{"formula": "HfZr3O8", "sg": "Immm", "xc": "SevenNet-l3i5+D3(BJ) (machine-learned potential)", "formation energy per atom [eV/atom]": -3.40}
{"formula": "H2ZnSO5", "sg": "P-1", "case": "-3.6% biaxial strain in the (100) plane, other dimensions held", "xc": "HSE06@PBE", "calculated direct gap Eg,dir [eV]": 7.009}
{"formula": "Na3In", "sg": "I4/mmm", "case": "at 2 GPa", "xc": "DFT (PBEsol)", "density of electronic states g(E) within roughly 0.2 eV on either side of the Fermi level [states/eV per atom]": 0.505, "average Fermi velocity [10⁵ m/s]": 6.087}
{"formula": "CsAuO2", "sg": "P63/mmc", "xc": "DFT (PBEsol)", "remark": "doubtful", "formation energy per atom [eV/atom]": -0.46}